First-principles data

crystal, space group, case, theory, result
CuTaSi, I4/mmm, -, DFT-r2SCAN, bulk modulus 208 GPa
Ge4Mo3N9, P-6m2, -, DFT-r2SCAN, density 6.47 g/cm³; energy above competing phases -6 meV/atom; cohesive energy 5.07 eV/atom; states at Fermi level 0.08 per eV per atom
Th2BiLa2O3NTe, Pmm2, -, DFT-HSE06, net magnetic moment 0.0 μB per atom
CuPtNiFe, Pmmm, -, DFT-r2SCAN, density 12.38 g/cm³; energy above competing phases 51 meV/atom; cohesive energy 4.89 eV/atom; states at Fermi level 0.58 per eV per atom
Ir9Si5, P-3m1, -, DFT-r2SCAN, logarithmic mean energy of the phonons that couple in r2SCAN 14.3 meV; London penetration depth without defects in r2SCAN 38 nm; coherence length without defects in r2SCAN 374 nm; spread of the superconducting gap over the Fermi surface in r2SCAN 66 %; product of λ and the phonons' mean square energy in r2SCAN 224 meV²
Co3ScO6, C2/m, temperature: 300, DFT-HSE06, lattice thermal conductivity in its best direction at 300 K by the Boltzmann equation in HSE06 43.07 W/(m K); mean lattice thermal conductivity with one isotope of each element at 300 K by the Boltzmann equation in HSE06 31.87 W/(m K); share of the heat-carrying phonons' scattering that is by four-phonon collisions at 300 K by the Boltzmann equation in HSE06 3.2 %; free path beyond which half of the heat is carried at 300 K by the Boltzmann equation in HSE06 51.6 nm; lattice thermal conductivity along a at 300 K by the Boltzmann equation in HSE06 43.07 W/(m K); lattice thermal conductivity along b at 300 K by the Boltzmann equation in HSE06 35.95 W/(m K)
Sr2C3, I-43d, -, DFT-r2SCAN, net magnetic moment 0.0 μB per atom
TaHfN, P3m1, -, DFT-r2SCAN, formation energy -1.2 eV per atom
Co3RuGa4, I4/mmm, -, DFT-PBEsol, calculated band gap 0.0 eV
BeWN2, P63mc, -, r²SCAN+rVV10, volume 9 Å³ per atom
In2Rb2TeS3, C2/c, -, r²SCAN+rVV10, volume 32 Å³ per atom
Mo3TiN4, Fmm2, -, DFT-r2SCAN, shear modulus 224 GPa; Young's modulus 556 GPa
barium diselenide (BaSe2), P3_121, -, r²SCAN+rVV10, formation energy -1.6 eV per atom
Al3MgSiAs5, C222_1, temperature: 300, DFT-r2SCAN, lattice thermal conductivity in its best direction at 300 K by the Boltzmann equation in r2SCAN 35.81 W/(m K); mean lattice thermal conductivity with one isotope of each element at 300 K by the Boltzmann equation in r2SCAN 32.54 W/(m K); share of the heat-carrying phonons' scattering that is by four-phonon collisions at 300 K by the Boltzmann equation in r2SCAN 11.1 %; free path beyond which half of the heat is carried at 300 K by the Boltzmann equation in r2SCAN 323.4 nm; lattice thermal conductivity along a at 300 K by the Boltzmann equation in r2SCAN 25.62 W/(m K); lattice thermal conductivity along b at 300 K by the Boltzmann equation in r2SCAN 35.64 W/(m K)
Be13Cu2Te14 (071), P222_1, -, r²SCAN+rVV10, surface energy 0.6 J/m²
CoBO3, R-3c, -, r²SCAN+U+rVV10, formation energy -1.9 eV per atom
LiGa2, P6222, -, DFT-r2SCAN, volume 16 Å³ per atom
Cu14GaGe, Amm2, -, isotropic Eliashberg theory in r²SCAN, superconducting temperature by isotropic Eliashberg theory 0.0 K
Fe4O5, Cmcm, -, r²SCAN+U, shear modulus 69 GPa; Young's modulus 186 GPa
KAlSn5, P1, temperature: 300, r²SCAN+rVV10, lattice thermal conductivity in its best direction at 300 K by the Boltzmann equation in r2SCAN 0.84 W/(m K); mean lattice thermal conductivity with one isotope of each element at 300 K by the Boltzmann equation in r2SCAN 0.73 W/(m K); share of the heat-carrying phonons' scattering that is by four-phonon collisions at 300 K by the Boltzmann equation in r2SCAN 32.0 %; free path beyond which half of the heat is carried at 300 K by the Boltzmann equation in r2SCAN 11.5 nm; lattice thermal conductivity along a at 300 K by the Boltzmann equation in r2SCAN 0.70 W/(m K); lattice thermal conductivity along b at 300 K by the Boltzmann equation in r2SCAN 0.75 W/(m K)
Ag2ZnGeS4, P-42m, -, DFT-r2SCAN, bulk modulus 66 GPa
lead metatantalate (PbTa2O6), Pnma, -, DFT-PBEsol, net magnetic moment 0.0 μB per atom
VW2Se2S2, P-1, -, DFT-HSE06, calculated least direct gap 1.12 eV
Ir3Co2Fe3, R-3m, -, DFT-r2SCAN, shear modulus 108 GPa; Young's modulus 281 GPa